First-principles data

RuRh8 (100) (I4/mmm), 4.0 Å film / DFT-r2SCAN / work function φ 4.2 eV